DFT results

Task: estimate the DFT (r2SCAN) result for Ru2ZnB in P-6m2, hexagonal (spin-orbit: if heavy).
Answer: line resistivity at 8 nm linewidth and 300 K (square cross-section, r2SCAN with any spin-orbit coupling correction) 17.8 μΩ cm

Q: What does r2SCAN+rVV10 give for SrCa3Al2Ge2O12 (210) in P-4m2, tetragonal?
A: The specific surface energy is 1.23 J m⁻².

Q: What does r2SCAN+rVV10 give for Th(CN2)2 in Fddd, orthorhombic?
A: The modulus of rigidity is 47 GPa and the E is 126 GPa.

Task: estimate the DFT (r2SCAN) result for Nb12SnGe3 (32-51) in R-3c, rhombohedral.
Answer: specific surface energy 2.12 J m⁻²

Task: estimate the HSE06+D3 result for ZnGa4Se5 in P-3m1.
Answer: volume 23.5 Å^3/atom

Q: What does r2SCAN+rVV10 give for Cs3InBiAs (010) in Ima2, orthorhombic?
A: The specific surface energy is 0.17 J m⁻².

Q: What does hybrid DFT (HSE06) give for Cs4B6Sb11 in R3?
A: The ΔHf is -0.22 eV per atom.

Q: What does r2SCAN+rVV10 give for SiTe2O8 in P21, monoclinic?
A: The bulk modulus B is 100 GPa.

Task: estimate the r2SCAN+rVV10 result for RbPd2Te3 in R-3m.
Answer: ΔHf -0.61 eV per atom

Q: What does DFT (r2SCAN) give for Pt(SO4)2 in C2/m?
A: The ε_elec from r2SCAN is 3.48.

Q: What does DFT (r2SCAN) give for NaSi2As3 in Cc, monoclinic?
A: The volume is 23.2 Å^3/atom.

Task: estimate the DFT (r2SCAN) result for BiGa2O4 in I41/amd, tetragonal.
Answer: modulus of rigidity 34 GPa and E 91 GPa